Simulation summary

With PBE, we obtain for Cs$_3$Cu$_3$As$_2$ (space group R$\bar{3}$m, rhombohedral) a formation energy of -0.3 eV atom⁻¹. With HSEsol, we obtain for LiCd$_2$AlS$_4$ (space group P$\bar{4}$2m, tetragonal) a formation energy of -1.1 eV atom⁻¹. With r2SCAN+U, we obtain for Sr$_4$Sn$_3$VO$_{12}$ (space group P2$_1$/c, monoclinic) a formation energy of -2.6 eV atom⁻¹. With r2SCAN, we obtain for CsMoP$_2$Se$_7$ (space group C2, monoclinic) a formation energy of -0.5 eV atom⁻¹. Calculations on monoclinic silicon arsenide with r2SCAN+rVV10 yield a formation energy of -0.1 eV atom⁻¹. Calculations on DyPtSn (space group P$\bar{6}$2m, hexagonal) with r2SCAN yield a formation energy of -1.2 eV atom⁻¹. With PBE, we obtain for Ba$_3$Ag$_2$AuSb$_3$ (space group Cmcm, orthorhombic) a formation energy of -0.8 eV atom⁻¹. Calculations on Rb$_2$MnPdF$_6$ (space group Fm$\bar{3}$m, cubic) with r2SCAN yield a formation energy of -2.6 eV atom⁻¹. With r2SCAN, we obtain for Ca$_2$LaAl$_3$Si$_3$ (space group P$\bar{6}$2m, hexagonal) a formation energy of -0.5 eV atom⁻¹. Calculations on ZnFe$_3$O$_6$ (space group R3, rhombohedral) with r2SCAN+U yield a formation energy of -1.5 eV atom⁻¹. With r2SCAN, we obtain for Pb$_3$Sb$_4$O$_{13}$ (space group R3m, rhombohedral) a formation energy of -1.5 eV atom⁻¹. Calculations on delafossite copper aluminum oxide (space group R$\bar{3}$m, rhombohedral) with HSE06 yield a formation energy of -2.2 eV atom⁻¹. Calculations on Ba$_4$Ru$_3$O$_{10}$ (space group Cmce, orthorhombic) with r2SCAN yield a formation energy of -2.2 eV atom⁻¹. Calculations on lithium hexafluorostannate (space group P$\bar{3}$1m, trigonal) with PBE yield a formation energy of -2.7 eV atom⁻¹. With HSEsol, we obtain for half-Heusler LiMgBi (space group F$\bar{4}$3m, cubic) a formation energy of -0.4 eV atom⁻¹. With r2SCAN, we obtain for RbCr$_2$F$_6$ (space group Fm$\bar{3}$m, cubic) a formation energy of -3.0 eV atom⁻¹. With r2SCAN+U+rVV10, we obtain for K$_2$MnTiBr$_6$ (space group Pmc2$_1$, orthorhombic) a formation energy of -1.6 eV atom⁻¹. With r2SCAN, we obtain for Ni$_2$TaGa (space group I4/mmm, tetragonal) (ISPIN = 1) a formation energy of -0.3 eV atom⁻¹. With r2SCAN+U, we obtain for SrCo(TeO$_3$)$_2$ (space group P2$_1$/c, monoclinic) a formation energy of -1.7 eV atom⁻¹. As measured, CdTe (F-43m) has a formation enthalpy of -24.3 kcal/mol (298 K). With r2SCAN+rVV10, we obtain for cadmium telluride (space group P6$_4$22, hexagonal) a formation energy of -0.4 eV atom⁻¹. Calculations on Y$_3$HgN (space group Pm$\bar{3}$m, cubic) with r2SCAN yield a formation energy of -1.1 eV atom⁻¹. With r2SCAN+rVV10, we obtain for Pd$_2$HgSb$_2$ (space group P3m1, trigonal) (ISPIN = 1) a formation energy of -0.3 eV atom⁻¹. Calculations on Fe$_4$BeP (space group P$\bar{3}$m1, trigonal) with r2SCAN yield a formation energy of -0.1 eV atom⁻¹. Calculations on K$_2$NaIrF$_6$ (space group Fm$\bar{3}$m, cubic) with r2SCAN yield a formation energy of -2.5 eV atom⁻¹.